First-principles data

* lanthanum lutetium aluminum oxide (La2LuAlO6) (R-3): HSE06 theoretical band gap E_g 6.17 eV
* WMo3C4 (P-6m2): r²SCAN 300 K lattice-scattering resistivity in the basal plane 8.970 uOhm cm, phonon contribution to the c-axis resistivity at 300 K 10.91 uOhm cm, λ_e-ph 0.178, electron MFP at 300 K 22.04 nm
* In2Se5S (P1), +1% uniaxial strain along [001]: rVV10 energy difference ΔE with respect to the unstrained lattice 0.260 meV/atom, uniaxial stress (tension positive) 0.292 GPa
* Na2SICl3Br2 (Fmm2): r²SCAN formation energy per atom -0.85 eV per atom
* NaC2Se2 (C2/m): PBEsol+D3 (remark: doubtful) conduction-band effective mass 1.49 m0
* ordered Cs1.5K0.5AgP (Pm): HSE06 theoretical smallest direct gap 1.611 eV, directional harmonic mean hole mass ⟨1/m_h*⟩⁻¹ 1.635 m0
* half-Heusler TaFeSb (F-43m), +1.6% biaxial strain in the (111) plane: HSE06 theoretical smallest direct gap 2.387 eV
* SrV2O6 (C2/m), +2.4% biaxial strain in the (010) plane, other dimensions held: r²SCAN energy difference ΔE with respect to the unstrained lattice 3.494 meV/atom